Calculated properties

alpha-quartz SiO2 (P3221), interstitial F next to interstitial H, charge +1, spin 1/2, about C1 symmetry, nucleus: O with 2 Si at 1.69 to 1.81 Å, with the most spin; PBEsol on HSE06 geometries (remark: HSE06, which gave the structure, may spread the hole too far); isotropic ¹⁷O hyperfine coupling a -26.6 MHz; axial ¹⁷O hyperfine coupling b (A∥ = a + 2b) -97.4 MHz; quadrupole coupling eQVzz/h of ¹⁷O -8.45 MHz; net spin on the atom (in its Voronoi cell) 0.613 electrons
m-hafnia, O vacancy next to C substituting for O, charge +1, spin 1/2, on the O site with 4 Hf at a mean 2.20 Å and the O site with 3 Hf at a mean 2.08 Å, about C1 symmetry, nucleus: O with 3 Hf at 2.01 to 2.17 Å, 3.03 Å from the atom with the most spin; PBEsol on HSE06 geometries (remark: this charge is never the stable one); isotropic ¹⁷O hyperfine coupling a -3.27 MHz; axial ¹⁷O hyperfine coupling b (A∥ = a + 2b) -4.41 MHz; quadrupole coupling eQVzz/h of ¹⁷O 0.64 MHz; net spin on the atom (in its Voronoi cell) 0.027 electrons
α-Al2O3 (R-3c), Mg on Al's site next to interstitial H, charge +2, spin 1, about C1 symmetry, nucleus: O with 3 Al at 1.88 to 2.00 Å, 2.72 Å from the atom with the most spin; PBEsol on HSE06 geometries; isotropic ¹⁷O hyperfine coupling a -13.4 MHz; axial ¹⁷O hyperfine coupling b (A∥ = a + 2b) -44.3 MHz; quadrupole coupling eQVzz/h of ¹⁷O -8.05 MHz; net spin on the atom (in its Voronoi cell) 0.581 electrons
rutile (titanium dioxide), Al substituting for Ti, charge 0, spin 1/2, about C1 symmetry, nucleus: O with 2 Ti at 1.89 to 1.98 Å and 1 Al at 1.94 Å, 2.69 Å from the atom with the most spin; HSE06; isotropic ¹⁷O hyperfine coupling a -6.11 MHz; axial ¹⁷O hyperfine coupling b (A∥ = a + 2b) -4.65 MHz; quadrupole coupling eQVzz/h of ¹⁷O -1.98 MHz; field-gradient asymmetry η 0.88; net spin on the atom (in its Voronoi cell) 0.025 electrons; net s spin on the atom (in its PAW sphere) 0.001 electrons
β-gallium(III) oxide, Ga vacancy, charge -1, spin 1, on the Ga site with 4 O at a mean 1.84 Å, about C2h symmetry, nucleus: O with 4 Ga at 1.88 to 2.10 Å, 2.74 Å from the atom with the most spin, mean of 4 alike; PBEsol on HSE06 geometries; isotropic ¹⁷O hyperfine coupling a -1.07 MHz; axial ¹⁷O hyperfine coupling b (A∥ = a + 2b) -3.63 MHz; quadrupole coupling eQVzz/h of ¹⁷O -2.14 MHz; net spin on the atom (in its Voronoi cell) 0.042 electrons
monoclinic zirconium dioxide (P21/c, no. 14), La substituting for Zr, charge +2, spin 3/2, about C1 symmetry, nucleus: O with 3 Zr at 2.09 to 2.27 Å and 1 O at 2.31 Å, 5.33 Å from the atom with the most spin; DD-PBE0 on HSE06 geometries (remark: a lower, rearranged state exists); isotropic ¹⁷O hyperfine coupling a -16.8 MHz; axial ¹⁷O hyperfine coupling b (A∥ = a + 2b) -22.3 MHz; quadrupole coupling eQVzz/h of ¹⁷O -6.99 MHz; net spin on the atom (in its Voronoi cell) 0.424 electrons
IGZO (P2/m, no. 10), O vacancy next to N substituting for O, Ga and Zn ordered in rows, charge 0, spin 1/2, on the O site with 2 Ga and 2 Zn at a mean 1.99 Å and the O site with 2 Ga and 2 Zn at a mean 2.03 Å, about C1 symmetry, nucleus: O with 1 Ga at 1.93 Å and 3 In at 2.22 to 2.23 Å, 1.93 Å from the atom with the most spin; DD-PBE0 on HSE06 geometries (remark: this charge is never the stable one); isotropic ¹⁷O hyperfine coupling a -74.9 MHz; axial ¹⁷O hyperfine coupling b (A∥ = a + 2b) -9.17 MHz; quadrupole coupling eQVzz/h of ¹⁷O -2.60 MHz; net spin on the atom (in its Voronoi cell) 0.070 electrons
zinc oxide, Ru substituting for Zn, charge +3, spin 1/2, about Cs symmetry, nucleus: O with 1 Ru at 1.77 Å and 2 Zn at 2.17 Å, 1.77 Å from the atom with the most spin; HSE06; isotropic ¹⁷O hyperfine coupling a -12.9 MHz; axial ¹⁷O hyperfine coupling b (A∥ = a + 2b) -27.7 MHz; net spin on the atom (in its Voronoi cell) 0.153 electrons; net s spin on the atom (in its PAW sphere) 0.002 electrons; net p spin on the atom (in its PAW sphere) 0.121 electrons